{"compound": "SrAg2GeS4", "space_group": "I222", "system": "(001) surface, 7.6 Å film", "method": "HSE06", "ionization potential (IP) [eV]": 6.04}
{"compound": "TiMo2SiC4", "space_group": "P3m1", "system": "(11-20) surface, 5.0 Å film", "method": "HSE06", "remark": "doubtful: this k-mesh is coarse for a metal", "ionization potential (IP) [eV]": 4.17}
{"compound": "monoclinic YO2", "space_group": "C2/m", "system": "(010) slab, 5.6 Å thin film", "method": "HISS", "ionization potential (IP) [eV]": 5.23}
{"compound": "orthorhombic CdCa2Sb2", "space_group": "Pnma", "system": "(110) slab, 7.7 Å thin film", "method": "HSE03", "ionization potential (IP) [eV]": 4.13}
{"compound": "monoclinic PbCa2Br6", "space_group": "C2/m", "system": "free-standing 2D crystal, N = 2 layers", "method": "rVV10", "ionization potential (IP) [eV]": 7.07}
{"compound": "orthorhombic GaIn2Sc2N5", "space_group": "Immm", "system": "(010) slab, 6.8 Å thin film", "method": "r2SCAN+rVV10", "ionization potential (IP) [eV]": 4.28}
{"compound": "Cd4HgSeTe4", "space_group": "Imm2", "system": "(010) surface, 11.4 Å film", "method": "r2SCAN", "ionization potential (IP) [eV]": 5.48}
{"compound": "double perovskite OsFeCa2O6", "space_group": "P21/c", "system": "(010) slab, 11.0 Å thin film", "method": "r2SCAN", "remark": "doubtful: the run may have ended in a false, metastable or unconverged electronic or spin state", "ionization potential (IP) [eV]": 4.96}
{"compound": "monoclinic AgYSrSe3", "space_group": "P21/m", "system": "(010) slab, 8.2 Å thin film", "method": "PBEsol", "ionization potential (IP) [eV]": 5.17}
{"compound": "tetragonal In5P2As3", "space_group": "I-4m2", "system": "(100) slab, 4.2 Å thin film", "method": "HISS", "ionization potential (IP) [eV]": 5.77}
{"compound": "LaAgOSe", "space_group": "P4/nmm", "system": "(100) surface, 10.2 Å film", "method": "PBEsol", "ionization potential (IP) [eV]": 3.74}
{"compound": "orthorhombic HfSr2S4", "space_group": "Pbam", "system": "(100) slab, 14.6 Å thin film", "method": "r2SCAN", "ionization potential (IP) [eV]": 5.32}
{"compound": "rhombohedral CrInO3", "space_group": "R-3", "system": "(10-11) slab, 8.6 Å thin film", "method": "r2SCAN+rVV10", "ionization potential (IP) [eV]": 5.35}
{"compound": "BaLaNO", "space_group": "Pca21", "system": "(100) surface, 11.1 Å film", "method": "HSE06", "ionization potential (IP) [eV]": 2.40}
{"compound": "tetragonal AlTlPo2", "space_group": "I4/mcm", "system": "(101) slab, 8.1 Å thin film", "method": "HSE06", "ionization potential (IP) [eV]": 4.95}
{"compound": "rhombohedral PbSrSe2", "space_group": "R-3m", "system": "(11-20) slab, 8.7 Å thin film", "method": "MS0", "ionization potential (IP) [eV]": 4.44}